Calculated properties

Compound	Theory	Remark	Constrained energy at the widest channel's bottleneck relative to the free atom [eV]
one O atom on free-standing graphene with a divacancy whose 4 rim atoms are replaced by O	r2SCAN+rVV10	not checked against measurements; roughly relaxed, and needn't be a minimum or a saddle	1.95